[HSE06 ΔSCF on r2SCAN+rVV10 geometries] α-cristobalite SiO2(101) with 4.9 single silanols per nm², surface O atom (bonded to Si, and to Ga of the adsorbate; accepting an H bond from O; 0.4 Å below the adsorbate-free surface's top heavy atom) beside the adsorbed product of the step O-GaEt2* + O3 → O-GaEt(CH2CH2-OOOH)* (earlier: GaEt3 binds at O-H and loses Et as C2H6), coverage 0.61 per nm² (remark: its lab check passed, but had no case like this; the product may have lower forms): core-level O 1s binding energy (from the vacuum level of the adsorbate-free surface, calibrated to one measured line) = 536.55 eV, core-level O 1s binding-energy shift (relative to the substrate's own line) = -1.40 eV